[PBEsol] Sc6MnAs2, (10-10) film, about 12 Å thick (on the ordered crystal's own axes), with Hf for the outermost Sc: E_vac − E_F = 3.56 eV
[PBEsol] HfZrBi in I4mm, (1 0 0)-oriented surface, 11.2 Å thick film: E_vac − E_F = 3.72 eV
[r2SCAN+rVV10] Mg₄MnPd₅ in P4/mmm, (1 1 0)-oriented surface, 4.3 Å thick film (remark: not the ground state): E_vac − E_F = 4.03 eV
[HSE06] WNi₃Zn₂ in P4/mmm, (1 0 1)-oriented surface, 10.3 Å thick film: E_vac − E_F = 4.28 eV
[r2SCAN+rVV10] Fe₂Co₂PtNi in P3̄m1, (112̄0)-oriented surface, 8.1 Å thick film: E_vac − E_F = 5.01 eV
[PBEsol] TiAl5 in C2/m, (010) surface, 8.5 Å film: E_vac − E_F = 3.95 eV
[r2SCAN+rVV10] CrMoCN in P-3m1, (11-20) surface, 5.5 Å film (remark: doubtful): E_vac − E_F = 4.29 eV
[r2SCAN] Hf₂NbAl in Cmcm, (0 1 0)-oriented surface, 4.9 Å thick film: E_vac − E_F = 3.44 eV
[SOGGA] MgTaGe, slab model of the (001) surface, ~14 Å thick, indexed on the ordered crystal's axes: E_vac − E_F = 3.94 eV
[PBEsol] LaSb₂ in P2₁/c, (0 1 0)-oriented surface, 10.9 Å thick film: E_vac − E_F = 3.71 eV
[HSE06] La₃Zn₂Al in P4/mmm, (1 1 0)-oriented surface, 5.2 Å thick film (remark: doubtful): E_vac − E_F = 2.77 eV
[r2SCAN] Rb₂TcCl₂I₄ in C2/m, (1 1 0)-oriented surface, 12.2 Å thick film: E_vac − E_F = 5.45 eV
[r2SCAN] V₃Cr₂Al₂ in R3̄m, (112̄0)-oriented surface, 10.5 Å thick film (remark: doubtful): E_vac − E_F = 4.60 eV
[LDA] Sc4FeGa in C2/c, (110) surface, 12.5 Å film: E_vac − E_F = 3.59 eV
[HSE06] ZrCu2Si2 in I4/mmm, (100) surface, 9.3 Å film: E_vac − E_F = 4.75 eV
[HSEsol+SOC] LaYRuCu in F4̄3m, (1 1 0)-oriented surface, 7.3 Å thick film: E_vac − E_F = 3.21 eV